Q: What does r2SCAN meta-GGA give for an O atom (bonded to 4 In; 3.08 Å from the defect) at an O vacancy (charge 0; the missing O was bonded to 4 In; nearest metals In at 2.0 Å, In at 2.1 Å, In at 2.3 Å, In at 2.8 Å and In at 3.4 Å) in amorphous In2O3 (a-In2O3) (remark: such values missed their lab check; a learned potential made the glass; the structure isn't a minimum in HSE06; it may ionize in a larger cell)?
A: The electric quadrupole coupling constant C_Q of the O-17 nucleus is -1.47 MHz and the EFG tensor asymmetry is 0.48.

Q: What does r2SCAN meta-GGA give for an O atom (bonded to 1 Ga and 2 Zn; 3.88 Å from the defect) at interstitial H (charge -1; as H on metal; nearest metals Zn at 1.6 Å, Zn at 1.8 Å, Ga at 2.5 Å, Zn at 3.1 Å and In at 3.2 Å) in amorphous mixed oxide of indium, gallium and zinc in the atomic proportions 1:3:6 (remark: such values missed their lab check; a learned potential made the glass; usually not the lowest form at this charge)?
A: The electric quadrupole coupling constant C_Q of the O-17 nucleus is -4.51 MHz and the EFG tensor asymmetry is 0.86.